{"formula": "silver telluride AgTe3", "sg": "Im-3m", "xc": "r2SCAN+rVV10", "G [GPa]": 24, "E-modulus [GPa]": 64}
{"formula": "Fe10OF19", "sg": "Amm2", "xc": "r2SCAN+U", "G [GPa]": 33, "E-modulus [GPa]": 91}
{"formula": "tantalum selenide Ta5Se2", "sg": "I4/mmm", "xc": "r2SCAN+rVV10", "G [GPa]": 48, "E-modulus [GPa]": 122}
{"formula": "intermetallic Ba2Cd3Bi4", "sg": "Cmce", "xc": "r2SCAN meta-GGA", "G [GPa]": 17, "E-modulus [GPa]": 44}
{"formula": "zirconium niobium carbide ZrNbC2", "sg": "R-3m", "xc": "GGA-PBEsol", "G [GPa]": 199, "E-modulus [GPa]": 483, "lab value": "Zr0.5Nb0.5C (alloy, Fm-3m): Young's modulus 451 GPa (before irradiation)"}
{"formula": "potassium gallium telluride K3GaTe3", "sg": "P21/c", "xc": "r2SCAN meta-GGA", "G [GPa]": 6, "E-modulus [GPa]": 17}
{"formula": "praseodymium thorium sulfide Pr2ThS5", "sg": "Pnma", "xc": "r2SCAN meta-GGA", "G [GPa]": 40, "E-modulus [GPa]": 102}
{"formula": "thallium palladium selenide Tl2PdSe2", "sg": "Pbam", "xc": "r2SCAN+rVV10", "G [GPa]": 11, "E-modulus [GPa]": 31}
{"formula": "intermetallic Y10In3Bi3", "sg": "P-62m", "xc": "GGA-PBEsol", "G [GPa]": 41, "E-modulus [GPa]": 100}
{"formula": "Sr2Bi2O2S3", "sg": "C2/m", "xc": "r2SCAN meta-GGA", "G [GPa]": 25, "E-modulus [GPa]": 63}
{"formula": "SiO2", "sg": "I-42d", "xc": "r2SCAN meta-GGA", "G [GPa]": 32, "E-modulus [GPa]": 68, "lab value": "SiO2 (amorphous, silica glass): shear modulus 31.2 GPa, Young's modulus 69 GPa (fibre)"}
{"formula": "manganese nitride Mn4N3", "sg": "I4/mmm", "xc": "r2SCAN meta-GGA", "G [GPa]": 101, "E-modulus [GPa]": 245}
{"formula": "chromium iridium nitride Cr3IrN", "sg": "Pm-3m", "xc": "r2SCAN meta-GGA", "G [GPa]": 141, "E-modulus [GPa]": 340}
{"formula": "defect chalcopyrite ZnGa2S4", "xc": "r2SCAN meta-GGA", "G [GPa]": 32, "E-modulus [GPa]": 79}
{"formula": "ScAlO3", "sg": "P63cm", "xc": "r2SCAN meta-GGA", "G [GPa]": 112, "E-modulus [GPa]": 283, "lab value": "ScAlO3 (perovskite, Pnma): shear modulus 140 GPa (isotropic aggregate)"}
{"formula": "Fe3InGe2", "sg": "P6/mmm", "xc": "r2SCAN meta-GGA", "G [GPa]": 67, "E-modulus [GPa]": 170}
{"formula": "K4(C4H4O6)2·H2O", "sg": "C2", "xc": "r2SCAN+rVV10", "G [GPa]": 10, "E-modulus [GPa]": 27}
{"formula": "Mg3ZnSe4", "sg": "Pmn21", "xc": "r2SCAN meta-GGA", "G [GPa]": 19, "E-modulus [GPa]": 52}
{"formula": "barium calcium uranium nitride BaCa2UN4", "sg": "Fmm2", "xc": "r2SCAN meta-GGA", "G [GPa]": 32, "E-modulus [GPa]": 86}
{"formula": "Mo2Si", "sg": "I4/mcm", "xc": "r2SCAN meta-GGA", "G [GPa]": 129, "E-modulus [GPa]": 333}
{"formula": "half-Heusler TiPdSn", "sg": "F-43m", "xc": "r2SCAN meta-GGA", "G [GPa]": 53, "E-modulus [GPa]": 141}
{"formula": "magnesium hafnium oxide MgHfO3", "sg": "R-3", "xc": "r2SCAN meta-GGA", "G [GPa]": 82, "E-modulus [GPa]": 211}
{"formula": "Ag2MgGeS4", "sg": "I-42m", "xc": "r2SCAN meta-GGA", "G [GPa]": 17, "E-modulus [GPa]": 47}
{"formula": "thallium copper titanium sulfide TlCuTiS3", "sg": "P21/m", "xc": "r2SCAN+rVV10", "G [GPa]": 20, "E-modulus [GPa]": 52}
{"formula": "SrSCl", "sg": "Cmce", "xc": "r2SCAN+rVV10", "G [GPa]": 20, "E-modulus [GPa]": 52}
{"formula": "Sr6MnSc(BO3)6", "sg": "P-1", "xc": "r2SCAN+U", "G [GPa]": 50, "E-modulus [GPa]": 126}
{"formula": "thallium lead sulfide Tl2PbS2", "sg": "P-3m1", "xc": "r2SCAN meta-GGA", "G [GPa]": 12, "E-modulus [GPa]": 31}
{"formula": "manganese palladium sulfide Mn4PdS8", "sg": "C2/m", "xc": "r2SCAN meta-GGA", "G [GPa]": 26, "E-modulus [GPa]": 68}
{"formula": "copper iridium telluride CuIr2Te4", "sg": "Fd-3m", "xc": "r2SCAN meta-GGA", "G [GPa]": 30, "E-modulus [GPa]": 80}
{"formula": "tantalum niobium carbide TaNbC2", "sg": "R-3m", "xc": "r2SCAN meta-GGA", "G [GPa]": 224, "E-modulus [GPa]": 547}
{"formula": "niobium nickel selenide Nb2Ni3Se8", "sg": "Pbam", "xc": "r2SCAN meta-GGA", "G [GPa]": 25, "E-modulus [GPa]": 59}
{"formula": "intermetallic Sr3Ag11", "sg": "Immm", "xc": "r2SCAN meta-GGA", "G [GPa]": 20, "E-modulus [GPa]": 54}